Simulation summary

## beta-gallium oxide in C2/m, #12, Ca on the Ga site (CaGa), charge +1, spin 1, on the Ga site with 6 O at a mean 2.00 Å, about C1 symmetry, nucleus: Ga with 4 O at 1.81 to 1.88 Å, 4.99 Å from the atom with the most spin
PBEsol on HSE06 geometries results
quadrupole coupling eQVzz/h of ⁶⁹Ga: 30.0 MHz
net spin on the atom (in its Voronoi cell): -0.002 electrons

## gallium nitride (GaN), B on the Ga site adjacent to Mn on the Ga site (BGa–MnGa), charge 0, spin 2, about C1 symmetry, nucleus: Ga with 4 N at 1.92 to 1.95 Å, 3.2 Å from the atom with the most spin
PBEsol on HSE06 geometries results
quadrupole coupling eQVzz/h of ⁶⁹Ga: 1.07 MHz
net spin on the atom (in its Voronoi cell): 0.012 electrons

## IGZO (InGaZnO4) in P2/m, #10, N on the O site adjacent to N on the O site (NO–NO), Ga and Zn ordered in rows, charge -1, spin 1/2, on the O site with 2 Ga and 2 Zn at a mean 2.03 Å and the O site with 2 Ga and 2 Zn at a mean 2.03 Å, about C1 symmetry, nucleus: Ga with 2 N at 1.87 to 1.94 Å and 2 O at 1.90 to 1.98 Å, 1.94 Å from the atom with the most spin
DD-PBE0 on HSE06 geometries results
quadrupole coupling eQVzz/h of ⁶⁹Ga: -40.8 MHz
net spin on the atom (in its Voronoi cell): -0.006 electrons

## wurtzite AlN in P63mc, C on N's site next to Ga on Al's site, charge +1, spin 1, about C1 symmetry, nucleus: Ga with 3 N at 1.90 to 1.94 Å and 1 C at 2.00 Å, part of the defect, 2.0 Å from the atom with the most spin
r2SCAN on HSE06 geometries results
quadrupole coupling eQVzz/h of ⁶⁹Ga: -14.3 MHz
net spin on the atom (in its Voronoi cell): 0.019 electrons

## rutile GeO2 in P42/mnm, Ga on Ge's site, charge 0, spin 1/2, about Cs symmetry, nucleus: Ga with 6 O at 1.88 to 2.06 Å, part of the defect, 2.06 Å from the atom with the most spin
DD-PBE0 on HSE06 geometries results
quadrupole coupling eQVzz/h of ⁶⁹Ga: -13.1 MHz
net spin on the atom (in its Voronoi cell): -0.006 electrons

## α-Al2O3 in R-3c, Ga on Al's site next to a vacancy of O, charge +1, spin 1/2, about C1 symmetry, nucleus: Ga with 5 O at 1.90 to 2.06 Å, part of the defect and with the most spin
PBEsol on HSE06 geometries results
remark: this charge is never the stable one
quadrupole coupling eQVzz/h of ⁶⁹Ga: 20.8 MHz
net spin on the atom (in its Voronoi cell): 0.299 electrons

## α-quartz silica in P3221, #154, Ga on the Si site adjacent to an interstitial Li atom (Ga_Si–Li_i), charge +1, spin 1/2, about C1 symmetry, nucleus: Ga with 4 O at 1.74 to 1.93 Å and 1 Li at 2.63 Å, part of the defect, 1.93 Å from the atom with the most spin
PBEsol on HSE06 geometries results
remark: HSE06, which gave the structure, may spread the hole too far
quadrupole coupling eQVzz/h of ⁶⁹Ga: -37.2 MHz
net spin on the atom (in its Voronoi cell): -0.004 electrons